{"compound": "H2 molecule at an interstitial site in amorphous InGaZnO with an In:Ga:Zn ratio of 3:1:2", "method": "HSE06 (relaxed in HSE06)", "remark": "a learned potential made the glass; not checked against measurements", "SD across sites bordering voids of the minimum one-step dissociation barrier of H2 to M–H and OH (charge state 0) [eV]": 0.24, "standard deviation across sites next to voids of the minimum single-jump diffusion barrier of H2 (q = 0) [eV]": 0.46}
{"compound": "am-Al2O3 with a surface OH concentration of 7.2 per nm²", "system": "N atom (bonded to 2 C and Si; accepting an H bond from O) of intact adsorbed SiMe2(NMe2)2, surface concentration Γ = 0.90 nm⁻²", "method": "r²SCAN+rVV10", "remark": "one small patch, and a learned potential made the glass; the surface is metastable, as it has a lower form", "internuclear distance of the nitrogen-carbon bond [Å]": 1.47, "internuclear distance of the nitrogen-silicon bond [Å]": 1.76, "length of the hydrogen bond accepted from oxygen, measured between H and the acceptor [Å]": 1.72, "perpendicular height above the outermost heavy atom of the adsorbate-free substrate [Å]": 0.8}
{"compound": "SiCl2CH3_ads → CH3_ads + SiCl2_ads step on the Ru/Si-terminated surface of CsCl-type RuSi(110)", "method": "optB88-vdW//rev-vdW-DF2", "remark": "not checked against measurements", "ΔE_rxn (species adsorbed separately) [eV]": 0.85}
{"compound": "N2O on free-standing graphene", "system": "non-dissociative adsorption, θ = 0.77 nm⁻²", "method": "r²SCAN+rVV10", "slab deformation energy [eV]": 0.00, "adsorbate deformation energy [eV]": 0.00, "interaction energy of adsorbate and substrate frozen in their adsorbed geometries [eV]": -0.19, "dispersion component of the adsorption energy from the nonlocal correlation functional [eV]": -0.11, "ΔZPE of adsorption [eV]": 0.01, "maximum adsorbate vibrational wavenumber (harmonic approximation) [cm^-1]": 2337}